tetragonal BiVZn [I4/mmm, no. 139] by PET-MAD-S 1.6 (machine-learned potential) (remark: without LO-TO splitting) → top zone-centre optical mode 262 cm-1
rhombohedral Br6MgTi [R-3, no. 148] by HSE06 (remark: without LO-TO splitting) → top zone-centre optical mode 268 cm-1
tetragonal In2La2OSc2 [I4/mmm, no. 139] by SevenNet-l3i5 (machine-learned potential) (remark: without LO-TO splitting) → top zone-centre optical mode 294 cm-1
monoclinic Au5Bi [P2/m, no. 10] by BEEF-vdW (remark: without LO-TO splitting) → top zone-centre optical mode 107 cm-1
Sc4RuNi2Zn [R-3m] by SevenNet-0 (machine-learned potential) (remark: without LO-TO splitting) → top zone-centre optical mode 198 cm-1
monoclinic Ag2HgSSe3Sn [Cm, no. 8] by PET-OMAD-S (machine-learned potential) (remark: without LO-TO splitting) → top zone-centre optical mode 305 cm-1
monoclinic C3H3IN2O3 [P21/m, no. 11] by r2SCAN+D3(BJ) (remark: without LO-TO splitting) → top zone-centre optical mode 3193 cm-1
tetragonal FeIr8 [I4/mmm, no. 139] by PBEsol (remark: without LO-TO splitting) → top zone-centre optical mode 216 cm-1
tetragonal Br7CuRb2 [I4/mmm, no. 139] by PET-MAD-S 1.6 (machine-learned potential) (remark: without LO-TO splitting) → top zone-centre optical mode 298 cm-1
cubic AlCoMnTa [F-43m, no. 216] by PBEsol (remark: without LO-TO splitting) → top zone-centre optical mode 338 cm-1
hexagonal AgAlTi [P63/mmc, no. 194] by r2SCAN (remark: without LO-TO splitting) → top zone-centre optical mode 312 cm-1
tetragonal Al2BaHfO6 [P4/mmm, no. 123] by SevenNet-0 (machine-learned potential) (remark: without LO-TO splitting) → top zone-centre optical mode 945 cm-1